Simulation summary

cubic PuIn2 (Fd-3m)
functional: HSE06
remark: doubtful
lowest optical phonon at the zone centre (negative if imaginary): 13.61 cm⁻¹

C6H9FO4 (P212121), at 6 GPa
functional: rVV10
lowest optical phonon at the zone centre (negative if imaginary): 52.16 cm⁻¹